{"compound": "BSbO4", "space_group": "I-4", "method": "PBEsol", "remark": "doubtful", "⟨dNN⟩ (Sb site, 4-fold coordination) [Å]": 1.902}
{"compound": "InGaSb2", "space_group": "Cm", "method": "PBEsol", "⟨dNN⟩ (Sb site, 4-fold coordination) [Å]": 2.736}
{"compound": "In2Sb2AlP5", "space_group": "Cm", "method": "PBEsol", "⟨dNN⟩ (Sb site, 4-fold coordination) [Å]": 2.558}
{"compound": "GaAlSb2", "space_group": "Cm", "method": "PBEsol", "⟨dNN⟩ (Sb site, 4-fold coordination) [Å]": 2.659}
{"compound": "In3Ga2AlSb6", "space_group": "Cm", "method": "r2SCAN", "⟨dNN⟩ (Sb site, 4-fold coordination) [Å]": 2.752}
{"compound": "In5GaSb6", "space_group": "Cm", "method": "PBE", "⟨dNN⟩ (Sb site, 4-fold coordination) [Å]": 2.844}
{"compound": "CsH2SbO4", "space_group": "P21", "system": "on the lattice of CsH2PO4", "method": "PBE", "remark": "doubtful", "⟨dNN⟩ (Sb site, 4-fold coordination) [Å]": 1.904}
{"compound": "Ga2Al2Sb3As", "space_group": "Cm", "method": "PBE", "⟨dNN⟩ (Sb site, 4-fold coordination) [Å]": 2.674}
{"compound": "Al2Ga2SbAs3", "space_group": "Pm", "method": "PBEsol", "⟨dNN⟩ (Sb site, 4-fold coordination) [Å]": 2.612}
{"compound": "In5SbAs4", "space_group": "Cm", "method": "PBE", "⟨dNN⟩ (Sb site, 4-fold coordination) [Å]": 2.834}
{"compound": "antimony trioxide (Sb2O3)", "space_group": "Fdd2", "system": "on the lattice of Au2O3", "method": "PBE", "⟨dNN⟩ (Sb site, 4-fold coordination) [Å]": 2.173}
{"compound": "Zn3Sb2O8", "space_group": "C2/c", "method": "PBE", "⟨dNN⟩ (Sb site, 4-fold coordination) [Å]": 1.910}
{"compound": "Zn2SbAsO7", "space_group": "C2/m", "method": "PBEsol", "⟨dNN⟩ (Sb site, 4-fold coordination) [Å]": 1.923}
{"compound": "Sb3Ga3P2As4", "space_group": "Cm", "method": "PBEsol", "⟨dNN⟩ (Sb site, 4-fold coordination) [Å]": 2.789}
{"compound": "In2Ga3AlSb6", "space_group": "Cm", "method": "PBEsol", "⟨dNN⟩ (Sb site, 4-fold coordination) [Å]": 2.712}
{"compound": "Sb4AlGaN6", "space_group": "Cm", "method": "r2SCAN", "⟨dNN⟩ (Sb site, 4-fold coordination) [Å]": 2.343}